formula & symmetry & case & theory & result \\
\hline
Mg2TiSiO6 & R3 & +1.6% biaxial strain in the (10-10) plane, other dimensions held & PET-MAD-S 1.6 (machine-learned potential) & energy relative to the unstrained cell 6.384 meV/atom; mean in-plane stress, positive in tension 6.452 GPa \\
orthorhombic Ti$_3$VSi$_4$ & Pmmm & +2.4% uniaxial strain along [100] & PET-OMat-S (machine-learned potential) & energy relative to the unstrained cell 3.627 meV/atom; uniaxial stress, positive in tension 3.171 GPa \\
orthorhombic PbBiFeTiO$_6$ & Imm2 & -1.5% biaxial strain in the (100) plane, other dimensions held & MACE-MPA-0 (machine-learned potential) & energy relative to the unstrained cell 3.875 meV/atom; mean in-plane stress, positive in tension -2.958 GPa \\
rhombohedral KBe$_2$BO$_3$F$_2$ & R32 & -0.8% uniaxial strain along [11-20] & DFT-PBEsol & energy relative to the unstrained cell 0.508 meV/atom; uniaxial stress, positive in tension -1.585 GPa \\